* HfTiCl6 [No. 163]: r²SCAN+U+rVV10 shortest Hf–Cl distance 2.46 Å, shortest Ti–Cl distance 2.55 Å
* TlMnInCl4 [P21/m]: r²SCAN+U+rVV10 shortest Mn–Cl distance 2.34 Å, shortest In–Cl distance 3.02 Å, shortest Tl–Cl distance 3.15 Å
* ThNiSi3 [No. 65]: r2SCAN shortest Ni–Si distance 2.31 Å, shortest Th–Si distance 3.06 Å
* FePt9Zn2 [No. 123]: r2SCAN shortest Fe–Pt distance 2.73 Å, closest Pt–Pt contact distance 2.73 Å, shortest Pt–Zn distance 2.74 Å
* Gd2Ni12As7 [No. 174]: r2SCAN shortest Ni–As distance 2.24 Å, shortest Gd–As distance 2.97 Å
* CaSc2MgZn4 [No. 166]: r2SCAN shortest Mg–Zn distance 2.81 Å, shortest Sc–Zn distance 2.85 Å, shortest Ca–Zn distance 2.97 Å
* Zr2Fe5AlB2 [No. 55]: r2SCAN shortest Fe–B distance 2.15 Å, shortest Fe–Al distance 2.55 Å, shortest Zr–B distance 2.57 Å
* NaMn(AsO4)(CO3) [No. 4]: r²SCAN+U shortest C–O distance 1.22 Å, shortest As–O distance 1.67 Å, shortest Mn–O distance 1.86 Å, shortest Na–O distance 2.26 Å
* BaCuBiAs [No. 129]: r²SCAN+rVV10 shortest Cu–As distance 2.50 Å, closest Bi–Bi contact distance 3.10 Å, shortest Ba–As distance 3.39 Å
* FrCuSb2S4 [C2/c]: r²SCAN+rVV10 shortest Cu–S distance 2.25 Å, shortest Sb–S distance 2.45 Å, shortest Fr–S distance 3.54 Å
* Ca2NpO5 [No. 15]: r2SCAN shortest Np–O distance 1.99 Å, shortest Ca–O distance 2.26 Å
* Ce5Y2O13 [R3m]: r2SCAN shortest Y–O distance 2.11 Å, shortest Ce–O distance 2.30 Å
* LaPd2Al9 [No. 141]: r2SCAN shortest Pd–Al distance 2.61 Å, shortest La–Al distance 3.37 Å
* SrZrZn4 [P6/mmm]: r2SCAN closest Zn–Zn contact distance 2.53 Å, shortest Zr–Zn distance 2.89 Å, shortest Sr–Zn distance 3.45 Å
* Ti2PdSi2 [P4/mbm]: r2SCAN closest Si–Si contact distance 2.32 Å, shortest Pd–Si distance 2.44 Å, shortest Ti–Si distance 2.58 Å
* SrSnTe2 [No. 14]: r²SCAN+rVV10 shortest Sn–Te distance 3.02 Å, shortest Sr–Te distance 3.28 Å
* C34H31NO2 [No. 1]: r²SCAN+rVV10 shortest H–O distance 0.97 Å, shortest C–H distance 1.08 Å, shortest C–N distance 1.34 Å, closest C–C contact distance 1.39 Å, shortest C–O distance 1.43 Å
* K3NiPd2O6 [No. 12]: r²SCAN+U shortest Pd–O distance 2.04 Å, shortest Ni–O distance 2.09 Å, shortest K–O distance 2.61 Å
* Rb3LiTi7O16 [No. 1]: r2SCAN shortest Ti–O distance 1.71 Å, shortest Li–O distance 2.04 Å, shortest Rb–O distance 2.76 Å
* ZrTiB4 [No. 191]: r2SCAN closest B–B contact distance 1.79 Å, shortest Ti–B distance 2.39 Å, shortest Zr–B distance 2.54 Å
* K2Ag2US4 [C2/m]: r2SCAN shortest Ag–S distance 2.51 Å, shortest U–S distance 2.76 Å, shortest K–S distance 3.10 Å
* PtAlO2 [No. 166]: r2SCAN shortest Al–O distance 1.89 Å, shortest Pt–O distance 2.04 Å
* SrCuGa3 [No. 107]: r2SCAN shortest Cu–Ga distance 2.48 Å, shortest Sr–Ga distance 3.22 Å
* ErPd2Si [No. 62]: r2SCAN shortest Pd–Si distance 2.46 Å, shortest Er–Si distance 2.94 Å
* PbCeBr6 [No. 148]: r²SCAN+rVV10 shortest Ce–Br distance 2.79 Å, shortest Pb–Br distance 3.01 Å
* Mn3Fe [No. 123]: r2SCAN shortest Mn–Fe distance 2.62 Å, closest Mn–Mn contact distance 2.62 Å
* La3Pd7Sb4 [No. 12]: r2SCAN shortest Pd–Sb distance 2.70 Å, shortest La–Pd distance 3.06 Å
* Ba2Ca3Pd4 [No. 14]: r2SCAN closest Pd–Pd contact distance 2.78 Å, shortest Ca–Pd distance 3.02 Å, shortest Ba–Pd distance 3.30 Å
* PbNpF6 [No. 225]: r²SCAN+U shortest Np–F distance 2.17 Å, shortest Pb–F distance 2.45 Å
* LiTlSrF6 [No. 149]: r2SCAN shortest Li–F distance 2.05 Å, shortest Tl–F distance 2.17 Å, shortest Sr–F distance 2.44 Å
* Ra2H2S [No. 164]: r²SCAN+rVV10 shortest Ra–H distance 2.80 Å, shortest Ra–S distance 3.28 Å
* Ca3InN [No. 221]: r2SCAN shortest Ca–N distance 2.46 Å, shortest Ca–In distance 3.48 Å